First-principles data

We ran r2SCAN on an O vacancy with added H and F near the interface of amorphous HfO2 on amorphous In2O3 (0.0 Å into the amorphous HfO2 from interface 1) (remark: one site in one model; shallow levels aren't counted) and found that its charge state stable throughout the band gap of amorphous In2O3 is 2 e.